Calculated properties

rev-vdW-DF2 predicts that 2L BN (parallel, Ab/Bc) (under a vertical pressure of 8 GPa, sites lettered from the bottom, anions in capitals) (remark: not checked against measurements) has a valence band maximum relative to the vacuum above of -5.794 eV and a conduction band minimum relative to the vacuum above of -1.496 eV.